{"compound": "Ag3Zn4Al2", "space_group": "C2/m", "system": "Pt substituting for Ag (next to 2 Ag, 4 Al and 6 Zn), 1 in 12", "method": "rev-vdW-DF2", "remark": "doubtful: it includes the strain energy of another functional's geometry", "ΔE_sub [eV]": -1.6}
{"compound": "LaPd4Ag2", "space_group": "I4/mmm", "system": "Au substituting for Ag, 1 in 8", "method": "DFT (PBEsol)", "ΔE_sub [eV]": -0.4}
{"compound": "PtIn₆", "space_group": "P4/mmm, tetragonal", "system": "Pt-site Co (Co_Pt), on 1 of 4 sublattice sites", "method": "DFT-LDA", "ΔE_sub [eV]": 1.3}
{"compound": "AgCu", "space_group": "R3̄m, rhombohedral", "system": "Cu-site Zn (Zn_Cu), on 1 of 16 sublattice sites", "method": "DFT (PBEsol)", "ΔE_sub [eV]": -0.5}
{"compound": "Ir₂Si", "space_group": "Pnma, orthorhombic", "system": "Si-site Co (Co_Si), on 1 of 8 sublattice sites", "method": "HSE06 hybrid DFT", "ΔE_sub [eV]": 1.9}
{"compound": "V₂Te", "space_group": "P4/nmm, tetragonal", "system": "Te-site Br (Br_Te), on 1 of 8 sublattice sites", "method": "PET-OMat-S (machine-learned potential)", "remark": "doubtful: it includes the strain energy of another functional's geometry", "ΔE_sub [eV]": 0.0}
{"compound": "In₅AlAs₄Sb₂", "space_group": "P3m1, trigonal", "system": "In-site Sn (Sn_In) (site 2 of 5), on 1 of 15 sublattice sites", "method": "GAM", "remark": "doubtful", "ΔE_sub [eV]": 0.4}
{"compound": "Ti₃Cu₃O", "space_group": "Fd3̄m, cubic", "system": "Cu-site Fe (Fe_Cu) (6-fold site), on 1 of 12 sublattice sites", "method": "r2SCAN meta-GGA", "ΔE_sub [eV]": 0.0}
{"compound": "FeAl₂B₂", "space_group": "P4/mbm, tetragonal", "system": "Al-site Ge (Ge_Al), on 1 of 16 sublattice sites", "method": "r2SCAN meta-GGA", "remark": "doubtful: it includes the strain energy of another functional's geometry", "ΔE_sub [eV]": 2.1}
{"compound": "HfSnS₃Se", "space_group": "Imm2, orthorhombic", "system": "S-site P (P_S) (site 1 of 3), on 1 of 12 sublattice sites", "method": "TM", "remark": "doubtful: it includes the strain energy of another functional's geometry", "ΔE_sub [eV]": 2.6}
{"compound": "LaPdGa", "space_group": "P-6m2", "system": "In substituting for Ga, 1 in 12", "method": "r2SCAN meta-GGA", "ΔE_sub [eV]": 0.3}
{"compound": "Y2CuAl3", "space_group": "P3m1", "system": "Ag substituting for Cu, 1 in 4", "method": "PET-OMat-S (machine-learned potential)", "ΔE_sub [eV]": 0.0}